Computed values

bare W(110) surface, reaction [C5H7O2]* + MoCl5 → Cl* + [C5H7O2]MoCl4* at a full inhibitor layer of acetylacetone (enol) (bound by Hacac → C5H7O2* + ½ H2; 2.7 per nm²), slab cell with a surface area of 1.48 nm² by r2SCAN+rVV10 (remark: not checked against measurements; a lower path may exist; the top may be a constrained point on the way into the layer) -> ΔE‡ relative to the separated reactants -0.98 eV
OH-terminated amorphous SiO2 (4.1 OH nm⁻²), reaction O-H* + MoCl5 → O-MoCl4* + HCl at a full inhibitor layer of pinacolborane (bound by HBpin + H* → BC6H12O2* + H2; 2.8 per nm²), slab cell with a surface area of 1.45 nm² by r2SCAN+rVV10 (remark: not checked against measurements; one patch of a glass that a learned potential made; the reference layer relaxed to a lower form; the slab has a lower form) -> ΔE‡ relative to the separated reactants 1.60 eV, activation barrier from the adsorbed state 2.22 eV, ETS(inhibited) − ETS(uninhibited), each at its best site 2.02 eV, ΔE_rxn (separated reactants → adsorbed products) 1.31 eV, reaction energy from the separated reactants to the separated products 1.54 eV
bare Ru(0001), reaction Hf(OtBu)4 → C16H35HfO4* + H* (by C-H scission; Hf(OtBu)4 = tetrakis(tert-butoxo)hafnium) at a full inhibitor layer of bis(dimethylamino)dimethylsilane (bound by SiMe2(NMe2)2 → SiC6H17N2* + ½ H2; 1.9 per nm²), 1.57 nm² cell by r2SCAN+rVV10 (remark: not checked against measurements; the inhibitors move aside, over an unknown barrier) -> ΔE‡ relative to the separated reactants 1.14 eV, activation barrier from the adsorbed state 2.07 eV, ETS(inhibited) − ETS(uninhibited), each at its best site 3.45 eV, ΔE_rxn (separated reactants → adsorbed products) -0.19 eV
OH-terminated amorphous Al2O3 (7.2 OH nm⁻²), reaction O-H* + HfCl4 → O-HfCl3* + HCl at a full inhibitor layer of acetylacetone (enol) (bound by Hacac + OH* → C5H7O2* + H2O; 3.6 per nm²), slab cell with a surface area of 1.11 nm² by HSE06-D3(BJ)//r2SCAN+rVV10 (remark: not checked against measurements; one patch of a glass that a learned potential made; the slab has a lower form) -> ΔE‡ relative to the separated reactants 0.71 eV, activation barrier from the adsorbed state 2.40 eV, ETS(inhibited) − ETS(uninhibited), each at its best site 2.59 eV, ΔE_rxn (separated reactants → adsorbed products) 0.48 eV, reaction energy from the separated reactants to the separated products 0.30 eV
HfO2 (amorphous), reaction Hf-O + H2O → Hf-OH + H-O of one molecule with one Hf-O bond, averaged over 3 representative bonds by PBE0-D3(BJ) on r2SCAN+rVV10 geometries (remark: barely checked against measurements; a learned potential made the glass; probably about 0.2 eV too low, to judge by coupled cluster on molecules; the search is unsure in glasses with a metal; many such bonds gave no path; at some sites the attacked bond doesn't fully break; at some sites it includes a lasting rearrangement of the glass; at some sites a higher saddle may lie on the way) -> ETS (vs. free gas + empty glass) 2.06 eV
bare Cu(111) surface, reaction [C5H7O2]* + HfCp(NMe2)3 → NMe2* + [C5H7O2]Hf(C5H5)(NMe2)2* (HfCp(NMe2)3 = (cyclopentadienyl)tris(dimethylamido)hafnium) at a full inhibitor layer of acetylacetone (enol) (bound by Hacac → C5H7O2* + ½ H2; 2.7 per nm²), slab cell with a surface area of 1.48 nm² by rev-vdW-DF2//r2SCAN+rVV10 (remark: not checked against measurements; an unconfirmed saddle) -> ΔE‡ relative to the separated reactants 1.02 eV, activation barrier from the adsorbed state 1.63 eV
bare Mo(110) surface, reaction MoO2Cl2 → MoO2Cl2* (between the inhibitors) at a full inhibitor layer of C6H6 (bound by C6H6 → C6H5* + ½ H2; 2.6 per nm²), slab cell with a surface area of 1.54 nm² by rev-vdW-DF2//r2SCAN+rVV10 (remark: not checked against measurements; the inhibitors move aside, over an unknown barrier; the top may be a constrained point on the way into the layer) -> ΔE‡ relative to the separated reactants -0.67 eV, activation barrier from the adsorbed state 0.67 eV
a-Si3N4 surface bearing 4.3 NH2 groups and 4.3 NH groups per nm², reaction N-H* + Ru(EtCp)(dmpd) → N-Ru(dmpd)* + EtCpH (Ru(EtCp)(dmpd) = (2,4-dimethylpentadienyl)(ethylcyclopentadienyl)ruthenium) at a full inhibitor layer of butanal (bound by butanal → C4H8O*; 0.9 per nm²), slab cell with a surface area of 1.16 nm² by r2SCAN+rVV10 (remark: not checked against measurements; its edge-sharing tetrahedra may be unusually reactive; one patch of a glass that a learned potential made; the slab has a lower form) -> ΔE‡ relative to the separated reactants 1.04 eV, ETS(inhibited) − ETS(uninhibited), each at its best site -0.06 eV, ΔE_rxn (separated reactants → adsorbed products) 0.41 eV, reaction energy from the separated reactants to the separated products 1.95 eV
pristine TiN(100), reaction MoCl5 → MoCl4* + Cl* at a full inhibitor layer of pyridine (bound by pyridine → C5H4N* + ½ H2; 4.5 per nm²), slab cell with a surface area of 1.78 nm² by r2SCAN+rVV10 (remark: not checked against measurements; from a constrained structure, not a true saddle; the top may be a constrained point on the way into the layer) -> ΔE‡ relative to the separated reactants -1.98 eV, ETS(inhibited) − ETS(uninhibited), each at its best site 3.65 eV